Simulation summary

Cu (space group Fm-3m), cleavage through a sheet of Al on Cu sites in the (111) plane, 2.01 Al per nm² or 1 per 9 primitive cells of the plane, neutral cell, cut between atomic planes 2.06 Å apart | r2SCAN meta-GGA | rigid separation energy (rigidly separated, far apart) 3.096 J/m²
BeTe (space group F-43m), cleavage on the (111) plane, cut between atomic planes 2.45 Å apart, with Be outermost on one side and Te on the other | r2SCAN meta-GGA (remark: may depend on the slab's thickness) | rigid separation energy (rigidly separated, far apart) 2.580 J/m²
titanium(IV) oxide (TiO2) (space group I4_1/amd, tetragonal), (001) cleavage, anatase structure, cut between atomic planes 1.58 Å apart, with O outermost on both sides | r2SCAN meta-GGA | rigid separation energy (at a rigid opening of 0.15 Å) 0.163 J/m² | rigid separation energy (at a rigid opening of 0.3 Å) 0.500 J/m² | rigid separation energy (at a rigid opening of 0.36 Å) 0.651 J/m² | rigid separation energy (at a rigid opening of 0.45 Å) 0.875 J/m² | rigid separation energy (at a rigid opening of 0.6 Å) 1.222 J/m² | rigid separation energy (at a rigid opening of 0.8 Å) 1.610 J/m²
Ni3Si (space group Pm-3m), cleavage on the (111) plane, L12 structure, cut between atomic planes 2.00 Å apart, with Ni and Si outermost on both sides | r2SCAN meta-GGA (remark: r2SCAN probably overstates the clean faces' magnetism) | rigid separation energy (at a rigid opening of 1.4 Å) 3.312 J/m² | rigid separation energy (at a rigid opening of 1.9 Å) 3.831 J/m² | rigid separation energy (at a rigid opening of 2.6 Å) 4.136 J/m² | rigid separation energy (at a rigid opening of 3.6 Å) 4.264 J/m² | rigid separation energy (rigidly separated, far apart) 4.306 J/m²
BeO (space group P63mc), cleavage on the (10-10) plane, wurtzite structure, cut between atomic planes 1.56 Å apart, with Be and O outermost on both sides | r2SCAN meta-GGA | rigid separation energy (at a rigid opening of 1.05 Å) 3.318 J/m² | rigid separation energy (at a rigid opening of 1.4 Å) 3.942 J/m² | rigid separation energy (at a rigid opening of 1.9 Å) 4.426 J/m² | rigid separation energy (at a rigid opening of 2.6 Å) 4.709 J/m² | rigid separation energy (at a rigid opening of 3.6 Å) 4.825 J/m² | rigid separation energy (rigidly separated, far apart) 4.852 J/m²
carborundum (SiC) (space group P6_3mc, hexagonal), (11-20) cleavage, 4H polytype, cut between atomic planes 1.54 Å apart, with Si and C outermost on both sides | r2SCAN meta-GGA | rigid separation energy (at a rigid opening of 0.15 Å) 0.261 J/m² | rigid separation energy (at a rigid opening of 0.3 Å) 0.882 J/m² | rigid separation energy (at a rigid opening of 0.45 Å) 1.685 J/m² | rigid separation energy (at a rigid opening of 0.56 Å) 2.318 J/m² | rigid separation energy (at a rigid opening of 0.6 Å) 2.550 J/m² | rigid separation energy (at a rigid opening of 0.8 Å) 3.675 J/m²
zirconium boride (ZrB2) (space group P6/mmm, hexagonal), (11-20) cleavage, AlB2-type structure, cut between atomic planes 1.58 Å apart, with Zr and B outermost on both sides | r2SCAN meta-GGA | rigid separation energy (at a rigid opening of 0.15 Å) 0.239 J/m² | rigid separation energy (at a rigid opening of 0.3 Å) 0.820 J/m² | rigid separation energy (at a rigid opening of 0.45 Å) 1.581 J/m² | rigid separation energy (at a rigid opening of 0.6 Å) 2.415 J/m² | rigid separation energy (at a rigid opening of 0.8 Å) 3.519 J/m² | rigid separation energy (at a rigid opening of 1.05 Å) 4.754 J/m²
elemental rhodium (Rh) (space group Fm-3m, cubic), (111) cleavage with Cd replacing Rh atoms at the fracture plane, 4.0 Cd per nm² or 1 per 4 primitive cells of the plane, neutral cell, cut between atomic planes 2.19 Å apart | r2SCAN meta-GGA (remark: r2SCAN probably overstates the clean faces' magnetism) | rigid separation energy (rigidly separated, far apart) 4.080 J/m²
zirconium(IV) oxide (ZrO2) (space group P2_1/c, monoclinic), (010) cleavage, baddeleyite structure, axes a < b < c, β = 99°, cut between atomic planes 0.08 Å apart, with O outermost on both sides | r2SCAN meta-GGA | rigid separation energy (at a rigid opening of 0.15 Å) 0.183 J/m² | rigid separation energy (at a rigid opening of 0.3 Å) 0.630 J/m² | rigid separation energy (at a rigid opening of 0.45 Å) 1.214 J/m² | rigid separation energy (at a rigid opening of 0.56 Å) 1.677 J/m² | rigid separation energy (at a rigid opening of 0.6 Å) 1.846 J/m² | rigid separation energy (at a rigid opening of 0.8 Å) 2.663 J/m²
MoC (space group P-6m2), cleavage on the (11-20) plane, WC-type structure, cut between atomic planes 1.46 Å apart, with Mo and C outermost on both sides | r2SCAN meta-GGA | rigid separation energy (at a rigid opening of 0.15 Å) 0.271 J/m² | rigid separation energy (at a rigid opening of 0.3 Å) 0.929 J/m² | rigid separation energy (at a rigid opening of 0.45 Å) 1.780 J/m² | rigid separation energy (at a rigid opening of 0.54 Å) 2.326 J/m² | rigid separation energy (at a rigid opening of 0.6 Å) 2.691 J/m² | rigid separation energy (at a rigid opening of 0.8 Å) 3.852 J/m²
Mo (space group Im-3m), cleavage through a sheet of Rh on Mo sites in the (100) plane, 2.52 Rh per nm² or 1 per 4 primitive cells of the plane, neutral cell, cut between atomic planes 1.58 Å apart | r2SCAN meta-GGA (remark: r2SCAN probably overstates the clean faces' magnetism) | rigid separation energy (rigidly separated, far apart) 6.798 J/m²